Pb$_3$Zr$_2$TiO$_9$ in P3m1 by r2SCAN meta-GGA -> titanium electric field gradient (V$_{zz}$) 2.35 ×10²¹ V/m², η of the EFG at Ti 0.00, magnitude of the Ti quadrupole coupling constant 14.0 MHz, highest-frequency Ti NQR line 3.00 MHz
Ba2AgO2F in R-3m by r2SCAN meta-GGA -> oxygen electric field gradient (V$_{zz}$) 8.90 ×10²¹ V/m², η of the EFG at O 0.00, magnitude of the O quadrupole coupling constant 5.51 MHz, highest-frequency O NQR line 1.65 MHz, fluorine electric field gradient (V$_{zz}$) -1.21 ×10²¹ V/m², η of the EFG at F 0.00
CsGdMgTe$_3$ in Cmcm by r2SCAN+rVV10 -> cesium electric field gradient (V$_{zz}$) 2.88 ×10²¹ V/m², η of the EFG at Cs 0.08, magnitude of the Cs quadrupole coupling constant 0.239 MHz, highest-frequency Cs NQR line 0.051 MHz, gadolinium electric field gradient (V$_{zz}$) 6.22 ×10²¹ V/m², η of the EFG at Gd 0.18
Zr6RhZn in R-3 by r2SCAN meta-GGA -> zinc electric field gradient (V$_{zz}$) 0.08 ×10²¹ V/m², η of the EFG at Zn 0.00, magnitude of the Zn quadrupole coupling constant 0.242 MHz, highest-frequency Zn NQR line 0.073 MHz
Mg$_2$NiZn$_2$ in Ibam by r2SCAN meta-GGA -> magnesium electric field gradient (V$_{zz}$) -1.10 ×10²¹ V/m², η of the EFG at Mg 0.50, magnitude of the Mg quadrupole coupling constant 5.28 MHz, highest-frequency Mg NQR line 1.52 MHz, nickel electric field gradient (V$_{zz}$) -4.29 ×10²¹ V/m², η of the EFG at Ni 0.30
BaIr$_2$GeAs in I4mm by r2SCAN meta-GGA -> barium electric field gradient (V$_{zz}$) -9.74 ×10²¹ V/m², η of the EFG at Ba 0.00, magnitude of the Ba quadrupole coupling constant 55.6 MHz, highest-frequency Ba NQR line 27.8 MHz, germanium electric field gradient (V$_{zz}$) -2.36 ×10²¹ V/m², η of the EFG at Ge 0.00
CaZnVF6 in P-31c by r2SCAN+U -> fluorine electric field gradient (V$_{zz}$) -5.68 ×10²¹ V/m², η of the EFG at F 0.30
Ta$_2$WBe$_2$ in P4/mbm by r2SCAN meta-GGA -> beryllium electric field gradient (V$_{zz}$) 0.18 ×10²¹ V/m², η of the EFG at Be 0.29, magnitude of the Be quadrupole coupling constant 0.232 MHz, highest-frequency Be NQR line 0.117 MHz
CaNi$_2$As$_2$ in P-3m1 by r2SCAN meta-GGA -> calcium electric field gradient (V$_{zz}$) -0.43 ×10²¹ V/m², η of the EFG at Ca 0.00, magnitude of the Ca quadrupole coupling constant 0.429 MHz, highest-frequency Ca NQR line 0.092 MHz, nickel electric field gradient (V$_{zz}$) 4.57 ×10²¹ V/m², η of the EFG at Ni 0.00
Sc$_6$Bi$_5$Te in C2/m by r2SCAN+rVV10 -> tellurium electric field gradient (V$_{zz}$) 0.13 ×10²¹ V/m², η of the EFG at Te 0.81
MgZnGa$_3$ in P2$_1$/m by r2SCAN meta-GGA -> magnesium electric field gradient (V$_{zz}$) 0.71 ×10²¹ V/m², η of the EFG at Mg 0.16, magnitude of the Mg quadrupole coupling constant 3.42 MHz, highest-frequency Mg NQR line 1.02 MHz, zinc electric field gradient (V$_{zz}$) -2.44 ×10²¹ V/m², η of the EFG at Zn 0.85
Hf$_2$Ti$_4$In$_2$N in I4/mmm by r2SCAN meta-GGA -> nitrogen electric field gradient (V$_{zz}$) 0.22 ×10²¹ V/m², η of the EFG at N 0.51, magnitude of the N quadrupole coupling constant 0.106 MHz, highest-frequency N NQR line 0.093 MHz